r2SCAN+U run on LiMnSbO4 (Imma) finished: density = 5.04 g/cm³, energy above competing phases = 28 meV/atom